DFT results

clean Pd(100), recoil ejection of Pd from the surface, outermost palladium atom, bonded to 8 Pd neighbors in the surface, launched outward along the normal with 5.426 eV, 1.21 nm² surface cell at 0 K, one trajectory
functional: r2SCAN molecular dynamics
surface-normal KE of Pd (t = 16.84 fs): 4.99 eV
surface-normal KE of Pd (t = 35.42 fs): 4.19 eV
surface-normal KE of Pd (t = 52.36 fs): 3.45 eV
surface-normal KE of Pd (t = 75.34 fs): 2.52 eV
surface-normal KE of Pd (t = 102.78 fs): 1.68 eV
surface-normal KE of Pd (t = 130.54 fs): 1.16 eV